tetragonal Al2TiW2 [P4/mbm, #127] / SCAN / volume 15.1 Å³/atom